{"formula": "Ga₂AsP", "sg": "P3m1, No. 156", "xc": "DFT-PBEsol", "a-axis lattice constant [Å]": 3.922, "c-axis length [Å]": 19.22, "mass density [g/cm^3]": 4.772, "avg. NN distance rNN [Å]": 2.386}
{"formula": "CsRbBi₂F₈", "sg": "P2/m, No. 10", "case": "under biaxial strain of +0.5% in the (010) plane", "xc": "DFT-PBEsol", "remark": "doubtful", "hole effective mass mh* harmonically averaged over directions [m₀]": 2.055}